At the PBEsol level, orthorhombic Pt₂Pd₂Al₃Zn [Fmm2] shows an average bond length from Al to its 12 closest atoms of 2.765 angstrom.